Simulation summary

We ran r2SCAN+rVV10 on Ag1 P2 S6 Sc1 in P-31c and found that its formation enthalpy is -0.79 eV per atom.
We ran r2SCAN with HSE06 band edges on a silicon interstitial in Ba3 Ca1 Si2 in Ibam (remark: further charges may be stable) and found that its transition level (-1/+1) above Ev is 0.24 eV and its transition level (-1/+1) below Ec is 0.10 eV.
When the (100) surface of AlTiN2 in P4/mmm (ending in half a plane of AlN over TiN) is calculated with r2SCAN, the mean tensile surface stress (τ11 + τ22)/2 is 0.6 N/m.
When beryllium incorporated on the boron sublattice in B2 Ba1 Se4 in Cc (Wyckoff site 4a, x = 0.08, y = 0.48, z = 0.91) is calculated with r2SCAN+rVV10 with HSE06 band edges (remark: further charges may be stable), the zero-phonon line energy E_ZPL for capture of an electron by the defect with charge 0 is 2.25 eV, the Franck-Condon shift dFC for capture of an electron by a center of charge 0 is 0.73 eV, the avg. phonon energy (e⁻ capture at q = 0) is 31 meV, the HR factor S, lower limit (e⁻ capture, charge state 0) is 23.8, the classical barrier for electron capture by multiphonon emission at a center of charge 0 is 0.79 eV and the Eem (radiative e⁻ capture, initial charge 0) is 1.52 eV.
When fluorine incorporated on the selenium sublattice in silicon diselenide (SiSe2) in I4/mcm is calculated with r2SCAN+rVV10 with HSE06 band edges, the donor level (0/+1) above Ev is 0.60 eV, the donor level (0/+1) below Ec is 1.90 eV, the acceptor level (-1/0) above Ev is 1.75 eV and the acceptor level (-1/0) below Ec is 0.75 eV.
We ran HSE06 on lanthanum incorporated on the hafnium sublattice adjacent to yttrium incorporated on the hafnium sublattice in HZO (HfZrO4) in Pc (ordered alloy) and found that its metastable acceptor level (-1/0) above Ev is 1.40 eV, its metastable acceptor level (-1/0) below Ec is 4.18 eV, its metastable double acceptor level (-2/-1) above Ev is 0.92 eV and its metastable double acceptor level (-2/-1) below Ec is 4.67 eV.
We ran r2SCAN on the (100) surface of In8 Mg1 in I4/mmm (top layer half a layer of MgIn2, then 3 In) and found that its γ_surf is 0.43 J/m^2.
When aluminum incorporated on the boron sublattice adjacent to a nitrogen antisite on the boron site in h-boron nitride is calculated with PBE0, the double donor level (+1/+2) above Ev is 1.00 eV and the donor level (0/+1) above Ev is 2.63 eV.